First-principles data

[ωB97X-D3(BJ)] gaseous RuH4, name: ruthenium tetrahydride: shortest Ru-H distance (center to ligand) = 1.509 Å, longest Ru-H distance (center to ligand) = 1.548 Å, smallest H-Ru-H angle = 64 degrees, largest H-Ru-H angle = 103 degrees
[ωB97X-D3(BJ)] gaseous RuH2F⁺, quintet, rearranged, cation of: fluorodihydridoruthenium: shortest Ru-H distance = 2.101 Å, Ru-F distance = 1.811 Å